amorphous indium gallium oxide (1:2 In:Ga) with one O replaced by N, charge +1, as N bonded to an O, with O bonded to Ga at 1.90 Å, Ga at 2.03 Å, and N bonded to Ga at 1.87 Å, In at 2.26 Å, In at 2.31 Å
functional: r²SCAN
remark: a learned potential made the glass
O-N bond length: 1.550 Å
highest harmonic wavenumber of the defect's atoms, with the host held: 746 cm-1
Bader charge of that O: -0.94 e
Bader charge of that N: -0.89 e

nitrogen-on-oxygen substitutional defect in amorphous indium-gallium-zinc oxide (In:Ga:Zn molar ratio of 10:1:1), charge +1, as N bonded to an O, with O bonded to In at 2.13 Å, In at 2.20 Å, and N bonded to In at 2.15 Å, In at 2.16 Å, In at 2.20 Å
functional: r²SCAN
remark: a learned potential made the glass
O-N bond length: 1.566 Å
highest harmonic wavenumber of the defect's atoms, with the host held: 726 cm-1
Bader charge of that O: -0.91 e
Bader charge of that N: -0.89 e

nitrogen-on-oxygen substitutional defect in amorphous indium-gallium-zinc oxide (In:Ga:Zn molar ratio of 5:1:6), charge +1, as N bonded to an O, with O bonded to In at 2.16 Å, In at 2.36 Å, and N bonded to In at 2.17 Å, In at 2.20 Å, In at 2.22 Å
functional: r²SCAN
remark: a learned potential made the glass
O-N bond length: 1.483 Å
highest harmonic wavenumber of the defect's atoms, with the host held: 846 cm-1
Bader charge of that O: -0.87 e
Bader charge of that N: -0.87 e

N on O's site in amorphous In-Ga-Zn oxide (In:Ga:Zn = 4:1:1), charge +1, as N bonded to an O, with O bonded to In at 2.14 Å, In at 2.24 Å, and N bonded to Ga at 1.91 Å, Zn at 2.08 Å, In at 2.27 Å
functional: r²SCAN
remark: a learned potential made the glass
O-N bond length: 1.537 Å
highest harmonic wavenumber of the defect's atoms, with the host held: 773 cm-1
Bader charge of that O: -0.91 e
Bader charge of that N: -0.91 e

N_O in a-In$_{2}$O$_{3}$, charge +1, as N bonded to an O, with O bonded to In at 2.18 Å, In at 2.57 Å, and N bonded to In at 2.10 Å, In at 2.19 Å, In at 2.24 Å
functional: r²SCAN
remark: a learned potential made the glass
O-N bond length: 1.478 Å
highest harmonic wavenumber of the defect's atoms, with the host held: 820 cm-1
Bader charge of that O: -0.85 e
Bader charge of that N: -0.85 e

amorphous indium zinc oxide (1:3 In:Zn) with one O replaced by N, charge +1, as N bonded to an O, with O bonded to Zn at 1.95 Å, Zn at 2.20 Å, Zn at 2.31 Å, In at 2.35 Å, and N bonded to Zn at 1.92 Å, Zn at 1.99 Å, In at 2.18 Å
functional: r²SCAN
remark: a learned potential made the glass
O-N bond length: 1.571 Å
highest harmonic wavenumber of the defect's atoms, with the host held: 699 cm-1
Bader charge of that O: -0.91 e
Bader charge of that N: -0.91 e

nitrogen-on-oxygen substitutional defect in amorphous indium-gallium-zinc oxide (In:Ga:Zn molar ratio of 2:1:1), charge +1, as N bonded to an O, with O bonded to Ga at 1.93 Å, In at 2.23 Å, and N bonded to Zn at 1.96 Å, Zn at 1.97 Å, In at 2.31 Å, In at 2.45 Å
functional: r²SCAN
remark: a learned potential made the glass
O-N bond length: 1.556 Å
highest harmonic wavenumber of the defect's atoms, with the host held: 754 cm-1
Bader charge of that O: -0.91 e
Bader charge of that N: -0.92 e

amorphous indium zinc oxide (2:1 In:Zn) with one O replaced by N, charge +1, as N bonded to an O, with O bonded to In at 2.21 Å, In at 2.25 Å, and N bonded to In at 2.12 Å, In at 2.18 Å, In at 2.28 Å
functional: r²SCAN
remark: a learned potential made the glass
O-N bond length: 1.551 Å
highest harmonic wavenumber of the defect's atoms, with the host held: 712 cm-1
Bader charge of that O: -0.88 e
Bader charge of that N: -0.87 e

amorphous indium gallium oxide (2:1 In:Ga) with one O replaced by N, charge +1, as N bonded to an O, with O bonded to In at 2.16 Å, In at 2.27 Å, In at 2.60 Å, and N bonded to In at 2.13 Å, In at 2.14 Å, In at 2.20 Å
functional: r²SCAN
remark: a learned potential made the glass
O-N bond length: 1.497 Å
highest harmonic wavenumber of the defect's atoms, with the host held: 836 cm-1
Bader charge of that O: -0.89 e
Bader charge of that N: -0.87 e

nitrogen-on-oxygen substitutional defect in amorphous indium-gallium-zinc oxide (In:Ga:Zn molar ratio of 1:1:4), charge +1, as N bonded to an O, with O bonded to Zn at 1.99 Å, In at 2.24 Å, Zn at 2.27 Å, and N bonded to Ga at 1.88 Å, Ga at 1.94 Å, Zn at 1.94 Å
functional: r²SCAN
remark: a learned potential made the glass
O-N bond length: 1.520 Å
highest harmonic wavenumber of the defect's atoms, with the host held: 830 cm-1
Bader charge of that O: -0.88 e
Bader charge of that N: -0.97 e

substitutional nitrogen impurity (N_O) in low-density (5.53 g cm⁻³) amorphous InGaZnO$_{4}$, charge +1, as N bonded to an O, with O bonded to In at 2.10 Å, Zn at 2.11 Å, and N bonded to Ga at 1.95 Å, Zn at 2.03 Å, In at 2.28 Å
functional: r²SCAN
remark: a learned potential made the glass
O-N bond length: 1.533 Å
highest harmonic wavenumber of the defect's atoms, with the host held: 735 cm-1
Bader charge of that O: -0.89 e
Bader charge of that N: -0.88 e

amorphous gallium zinc oxide (1:5 Ga:Zn) with one O replaced by N, charge +1, as N bonded to an O, with O bonded to Ga at 1.86 Å, Zn at 2.03 Å, and N bonded to Zn at 1.94 Å, Zn at 1.94 Å, Zn at 1.99 Å
functional: r²SCAN
remark: a learned potential made the glass
O-N bond length: 1.551 Å
highest harmonic wavenumber of the defect's atoms, with the host held: 730 cm-1
Bader charge of that O: -0.92 e
Bader charge of that N: -0.86 e

nitrogen-on-oxygen substitutional defect in amorphous indium-gallium-zinc oxide (In:Ga:Zn molar ratio of 1:3:2), charge +1, as N bonded to an O, with O bonded to Ga at 1.93 Å, In at 2.25 Å, and N bonded to Ga at 1.91 Å, Ga at 1.96 Å, Zn at 1.99 Å
functional: r²SCAN
remark: a learned potential made the glass
O-N bond length: 1.510 Å
highest harmonic wavenumber of the defect's atoms, with the host held: 817 cm-1
Bader charge of that O: -0.88 e
Bader charge of that N: -0.91 e

amorphous indium gallium oxide (1:5 In:Ga) with one O replaced by N, charge +1, as N bonded to an O, with O bonded to In at 2.10 Å, and N bonded to Ga at 1.85 Å, Ga at 1.95 Å
functional: r²SCAN
remark: a learned potential made the glass
O-N bond length: 1.497 Å
highest harmonic wavenumber of the defect's atoms, with the host held: 831 cm-1
Bader charge of that O: -0.84 e
Bader charge of that N: -0.92 e

nitrogen-on-oxygen substitutional defect in amorphous indium-gallium-zinc oxide (In:Ga:Zn molar ratio of 1:2:1), charge +1, as N bonded to an O, with O bonded to Ga at 2.10 Å, In at 2.24 Å, In at 2.46 Å, and N bonded to Zn at 1.93 Å, Zn at 2.03 Å, In at 2.15 Å
functional: r²SCAN
remark: a learned potential made the glass
O-N bond length: 1.521 Å
highest harmonic wavenumber of the defect's atoms, with the host held: 744 cm-1
Bader charge of that O: -0.91 e
Bader charge of that N: -0.83 e

nitrogen-on-oxygen substitutional defect in amorphous indium-gallium-zinc oxide (In:Ga:Zn molar ratio of 3:1:1), charge +1, as N bonded to an O, with O bonded to In at 2.10 Å, Zn at 2.13 Å, In at 2.25 Å, and N bonded to Ga at 1.92 Å, Zn at 2.11 Å, In at 2.26 Å
functional: r²SCAN
remark: a learned potential made the glass
O-N bond length: 1.520 Å
highest harmonic wavenumber of the defect's atoms, with the host held: 821 cm-1
Bader charge of that O: -0.91 e
Bader charge of that N: -0.92 e

amorphous gallium zinc oxide (1:1 Ga:Zn) with one O replaced by N, charge +1, as N bonded to an O, with O bonded to Zn at 1.91 Å, Zn at 2.11 Å, and N bonded to Ga at 1.88 Å, Zn at 1.92 Å, Zn at 1.97 Å
functional: r²SCAN
remark: a learned potential made the glass
O-N bond length: 1.504 Å
highest harmonic wavenumber of the defect's atoms, with the host held: 837 cm-1
Bader charge of that O: -0.89 e
Bader charge of that N: -0.90 e

nitrogen-on-oxygen substitutional defect in amorphous indium-gallium-zinc oxide (In:Ga:Zn molar ratio of 2:1:2), charge +1, as N bonded to an O, with O bonded to Ga at 1.92 Å, Zn at 2.01 Å, and N bonded to Zn at 1.98 Å, In at 2.13 Å, In at 2.24 Å
functional: r²SCAN
remark: a learned potential made the glass
O-N bond length: 1.510 Å
highest harmonic wavenumber of the defect's atoms, with the host held: 813 cm-1
Bader charge of that O: -0.91 e
Bader charge of that N: -0.87 e

amorphous indium zinc oxide (1:1 In:Zn) with one O replaced by N, charge +1, as N bonded to an O, with O bonded to Zn at 2.07 Å, Zn at 2.07 Å, Zn at 2.26 Å, and N bonded to Zn at 1.92 Å, Zn at 1.95 Å, In at 2.18 Å
functional: r²SCAN
remark: a learned potential made the glass
O-N bond length: 1.551 Å
highest harmonic wavenumber of the defect's atoms, with the host held: 726 cm-1
Bader charge of that O: -0.86 e
Bader charge of that N: -0.88 e

amorphous indium gallium oxide (3:1 In:Ga) with one O replaced by N, charge +1, as N bonded to an O, with O bonded to In at 2.18 Å, In at 2.28 Å, Ga at 2.28 Å, and N bonded to Ga at 1.90 Å, In at 2.22 Å, In at 2.24 Å
functional: r²SCAN
remark: a learned potential made the glass
O-N bond length: 1.534 Å
highest harmonic wavenumber of the defect's atoms, with the host held: 761 cm-1
Bader charge of that O: -0.89 e
Bader charge of that N: -0.94 e

N on O's site in amorphous In-Zn oxide (In:Zn = 1:2), charge +1, as N bonded to an O, with O bonded to Zn at 2.08 Å, Zn at 2.10 Å, In at 2.14 Å, and N bonded to Zn at 1.98 Å, Zn at 2.06 Å, In at 2.23 Å, In at 2.43 Å
functional: r²SCAN
remark: a learned potential made the glass
O-N bond length: 1.547 Å
highest harmonic wavenumber of the defect's atoms, with the host held: 756 cm-1
Bader charge of that O: -0.90 e
Bader charge of that N: -0.94 e

nitrogen-on-oxygen substitutional defect in amorphous indium-gallium-zinc oxide (In:Ga:Zn molar ratio of 2:2:1), charge +1, as N bonded to an O, with O bonded to Ga at 2.02 Å, In at 2.26 Å, and N bonded to Ga at 1.86 Å, Ga at 1.89 Å
functional: r²SCAN
remark: a learned potential made the glass
O-N bond length: 1.511 Å
highest harmonic wavenumber of the defect's atoms, with the host held: 829 cm-1
Bader charge of that O: -0.88 e
Bader charge of that N: -0.99 e

nitrogen-on-oxygen substitutional defect in amorphous indium-gallium-zinc oxide (In:Ga:Zn molar ratio of 4:2:3), charge +1, as N bonded to an O, with O bonded to Zn at 1.97 Å, Zn at 2.09 Å, and N bonded to Ga at 1.88 Å, Zn at 1.95 Å, In at 2.19 Å
functional: r²SCAN
remark: a learned potential made the glass
O-N bond length: 1.541 Å
highest harmonic wavenumber of the defect's atoms, with the host held: 741 cm-1
Bader charge of that O: -0.90 e
Bader charge of that N: -0.90 e

N on O's site in amorphous Ga-Zn oxide (Ga:Zn = 1:2), charge +1, as N bonded to an O, with O bonded to Zn at 1.99 Å, Ga at 2.02 Å, and N bonded to Ga at 1.92 Å, Ga at 1.92 Å, Zn at 1.94 Å
functional: r²SCAN
remark: a learned potential made the glass
O-N bond length: 1.504 Å
highest harmonic wavenumber of the defect's atoms, with the host held: 818 cm-1
Bader charge of that O: -0.88 e
Bader charge of that N: -0.92 e

nitrogen-on-oxygen substitutional defect in amorphous indium-gallium-zinc oxide (In:Ga:Zn molar ratio of 5:1:3), charge +1, as N bonded to an O, with O bonded to Zn at 1.97 Å, In at 2.09 Å, In at 2.25 Å, and N bonded to In at 2.13 Å, Zn at 2.17 Å, In at 2.25 Å
functional: r²SCAN
remark: a learned potential made the glass
O-N bond length: 1.582 Å
highest harmonic wavenumber of the defect's atoms, with the host held: 699 cm-1
Bader charge of that O: -0.95 e
Bader charge of that N: -0.85 e

amorphous gallium zinc oxide (5:1 Ga:Zn) with one O replaced by N, charge +1, as N bonded to an O, with O bonded to Ga at 1.89 Å, Zn at 2.20 Å, and N bonded to Ga at 1.90 Å, Ga at 1.92 Å, Zn at 2.08 Å
functional: r²SCAN
remark: a learned potential made the glass
O-N bond length: 1.520 Å
highest harmonic wavenumber of the defect's atoms, with the host held: 816 cm-1
Bader charge of that O: -0.91 e
Bader charge of that N: -0.94 e

nitrogen-on-oxygen substitutional defect in amorphous indium-gallium-zinc oxide (In:Ga:Zn molar ratio of 2:1:3), charge +1, as N bonded to an O, with O bonded to Zn at 2.03 Å, Zn at 2.05 Å, In at 2.28 Å, and N bonded to Zn at 2.10 Å, In at 2.14 Å, In at 2.21 Å
functional: r²SCAN
remark: a learned potential made the glass
O-N bond length: 1.582 Å
highest harmonic wavenumber of the defect's atoms, with the host held: 704 cm-1
Bader charge of that O: -0.93 e
Bader charge of that N: -0.89 e

nitrogen-on-oxygen substitutional defect in amorphous indium-gallium-zinc oxide (In:Ga:Zn molar ratio of 3:1:2), charge +1, as N bonded to an O, with O bonded to Ga at 1.87 Å, In at 2.25 Å, In at 2.40 Å, and N bonded to In at 2.11 Å, In at 2.18 Å, In at 2.18 Å
functional: r²SCAN
remark: a learned potential made the glass; the holes would rather be in the valence band
O-N bond length: 1.552 Å
highest harmonic wavenumber of the defect's atoms, with the host held: 761 cm-1
Bader charge of that O: -0.95 e
Bader charge of that N: -0.85 e

nitrogen-on-oxygen substitutional defect in amorphous indium-gallium-zinc oxide (In:Ga:Zn molar ratio of 3:2:1), charge +1, as N bonded to an O, with O bonded to Ga at 1.83 Å, In at 2.40 Å, and N bonded to Ga at 1.93 Å, Zn at 2.11 Å, In at 2.19 Å
functional: r²SCAN
remark: a learned potential made the glass
O-N bond length: 1.554 Å
highest harmonic wavenumber of the defect's atoms, with the host held: 729 cm-1
Bader charge of that O: -0.91 e
Bader charge of that N: -0.89 e

amorphous indium zinc oxide (1:5 In:Zn) with one O replaced by N, charge +1, as N bonded to an O, with O bonded to Zn at 1.94 Å, Zn at 1.99 Å, Zn at 2.20 Å, and N bonded to Zn at 1.93 Å, In at 2.21 Å, In at 2.28 Å
functional: r²SCAN
remark: a learned potential made the glass
O-N bond length: 1.539 Å
highest harmonic wavenumber of the defect's atoms, with the host held: 761 cm-1
Bader charge of that O: -0.91 e
Bader charge of that N: -0.86 e

amorphous indium zinc oxide (5:1 In:Zn) with one O replaced by N, charge +1, as N bonded to an O, with O bonded to In at 2.21 Å, In at 2.25 Å, and N bonded to Zn at 1.96 Å, In at 2.21 Å, In at 2.27 Å
functional: r²SCAN
remark: a learned potential made the glass
O-N bond length: 1.531 Å
highest harmonic wavenumber of the defect's atoms, with the host held: 750 cm-1
Bader charge of that O: -0.91 e
Bader charge of that N: -0.89 e